Simulation summary

1. tetragonal Lu2MoO6 (101) (I-42m), film 7.7 angstroms in thickness: r²SCAN+rVV10 specific surface energy 0.9 J m⁻²
2. Mg4La5Al (P4/mmm), (110) surface, 10.9 Å film: BLYP (remark: doubtful: it includes the strain energy of another functional's geometry) specific surface energy 0.7 J m⁻²